Simulation summary

crystal  symmetry  case  functional  result
Sc2Ni6Si  P-3m1  (0001) surface, 10.6 Å film  SG4  density of states N(E) averaged over approximately EF ± 0.2 eV 0.465 states/eV per atom
BaSr8Ca4  -  (100) film, about 7 Å thick (on the ordered crystal's own axes), with Na for the outermost Ca  DFT-PBEsol  average nearest-neighbour interatomic distance 3.921 Å; thickness between the outermost atoms 6.809 Å; substituent–host nearest-neighbor distance in the film 3.883 Å